hexagonal HfB₂, [0001] axis strained uniaxially by -1.5%; DFT-r2SCAN; minimum optical phonon frequency ω_min at the Γ point (imaginary modes negative) 456.4 cm⁻¹
Sn₂C₃ [#160]; rev-vdW-DF2; enthalpy of formation 1.2 eV per atom
h-BaTiO₃; DFT-PBE; lattice constant a 5.775 Å; unit cell dimension c 14.07 Å; calculated density 5.718 g/cm3; average distance from each atom to its closest neighbor 2.159 Å; minimum first-shell distance around O 1.972 Å; first-shell O bond distance (max.) 2.011 Å; vs experimental value: a = 5.735, c = 14.05 Å (hexagonal), density = 5.806 g/cm³ (hexagonal)
SrFe₅P₃ [#63]; DFT-PBE; enthalpy of formation -0.6 eV per atom
Sc2TeSe [P3m1], +1.6% biaxial strain in the (0001) plane; PBE+D3(BJ); V/N 24 A^3/atom
Ba₂SnPbO₆ [#123]; MACE-MPA-0 (machine-learned potential); C44 58.85 GPa; VRH Poisson's ratio 0.258; polycrystalline longitudinal sound velocity 5.183 km s⁻¹; transverse elastic wave velocity in the polycrystal 2.959 km s⁻¹; ΘD (elastic) 391.8 K
Na₂TaNbO₆ [#38]; SevenNet-0 (machine-learned potential); incompressibility 56 GPa
HgSnCO [R3m]; WC (remark: without LO-TO splitting); highest Γ-point phonon frequency 608 cm⁻¹
SiSSe [#156], in the GeSSe lattice; PBE+D3(BJ); electron band mass 0.37 m₀
Nb2AsP [Imm2], +2% biaxial strain in the (001) plane; RPBE; ΔE vs. the undeformed cell 12.92 meV atom⁻¹; half-trace of the in-plane stress tensor (compression negative) 5.923 GPa
Hf₃Si₃N₈ [#174]; PET-OMat-S (machine-learned potential); minimum optical phonon frequency ω_min at the Γ point (imaginary modes negative) -107.5 cm⁻¹
TaWCo₄ [#216], FM spin arrangement; r²SCAN+rVV10; net magnetic moment μ 1.2 Bohr magnetons per atom
tetragonal LaOCl [#129]; PW91 (remark: doubtful); hole eff. mass (directional harmonic avg.) 1.056 m₀
rock-salt YAs; MACE-MPA-0 (machine-learned potential); polycrystalline longitudinal sound velocity 5.121 km s⁻¹; transverse elastic wave velocity in the polycrystal 3.030 km s⁻¹; ΘD (elastic) 342.0 K
HgPdSi2 [Cmcm]; PET-OMat-S (machine-learned potential) (remark: without LO-TO splitting); highest Γ-point phonon frequency 390 cm⁻¹
In₄Se₃S [#156], biaxial ε∥ = +1%, (0001) plane; PBE+D3(BJ); V/N 29 A^3/atom
W2MoS6 [P3m1]; PET-MAD-S 1.6+D3(BJ) (machine-learned potential); minimum optical phonon frequency ω_min at the Γ point (imaginary modes negative) 20.74 cm⁻¹
TlGaSSe, 2D form; DFT-r2SCAN (remark: doubtful); IP 5.2 eV
CoNi₂Ge₆ [#139]; DFT-PBEsol; DOS within ~0.2 eV of EF 0.333 states/eV per atom
rhombohedral perovskite CsGeBr₃; DFT (LDA); hole eff. mass (directional harmonic avg.) 0.031 m₀
alpha-Ti [#194], biaxial ε∥ = -1.6%, (0001) plane; DFT-PBE; lattice constant a 2.892 Å; unit cell dimension c 4.710 Å; calculated density 4.661 g/cm3; average distance from each atom to its closest neighbor 2.887 Å; minimum first-shell distance around Ti 2.887 Å; first-shell Ti bond distance (max.) 2.892 Å; vs experimental value: unstrained Ti (hcp, P63/mmc): a = 2.95, c = 4.71 Å; unstrained Ti (α, hcp, P63/mmc): density = 4.51 g/cm³ (293 K)
Hf₂VSe₆, 2D form, -1.2% equibiaxial in-plane strain; DFT-PBEsol; vacuum work function 5.3 eV
Tl3AsS3 [R3m], -2% biaxial strain in the (11-20) plane; rSCAN; hole eff. mass (directional harmonic avg.) 0.542 m₀
Ru4Pt [P-3m1]; LDA (VWN); DOS within ~0.2 eV of EF 0.984 states/eV per atom